First-principles data

LAK on r2SCAN geometries run on GaN (P63mc) with Bi on 6.25% of the N sites (2.7×10²¹ cm⁻³), periodic array of neutral dopants, at the undoped r2SCAN lattice, no spin-orbit coupling (remark: not checked against measurements; the doped cell is a semimetal) finished: calculated centroid of the Bi p-derived gap state above the VBM = 0.90 eV, calculated minimum energy of the Bi p in-gap band above the VBM = 0.02 eV, calculated top of the bismuth p in-gap level with respect to the valence-band top = 1.48 eV, degree of filling of the bismuth p level in the forbidden gap = 100 %, Bi character of the Bi p-like in-gap state = 35 %